Calculated properties

HSE06 ΔSCF on r²SCAN geometries gives a Ga atom (neighbours O at 1.75, 1.76 and 1.79 Å; nearest metal Ga at 3.04 Å; 2.08 Å from the defect) at an O vacancy (charge +2; the missing O was bonded to 2 Ga and 1 Zn; nearest metals Zn at 1.9 Å, Ga at 2.1 Å, Ga at 2.7 Å, In at 3.6 Å and Ga at 3.8 Å) in InGaZnO4 in the amorphous phase (remark: not checked against measurements; a learned potential made the glass; includes a lasting rearrangement of the glass; without the cell's charged background, about 0.2 eV higher per unit of positive charge) a Ga 2p BE shift vs. mean Ga BE of the defect-free film of 0.98 eV.
HSE06 ΔSCF on r²SCAN geometries gives a Ga atom (with a share of the trapped electrons; neighbours O at 1.87, 1.91 and 1.95 Å; nearest metal Ga at 2.52 Å; 1.26 Å from the defect) at an O vacancy (charge 0; the missing O was bonded to 3 Ga; nearest metals Ga at 1.3 Å, Ga at 1.7 Å, Ga at 2.4 Å, Ga at 3.3 Å and Ga at 3.7 Å) in amorphous Ga2O3 (remark: not checked against measurements; a learned potential made the glass) a Ga 2p BE shift vs. mean Ga BE of the defect-free film of -0.28 eV.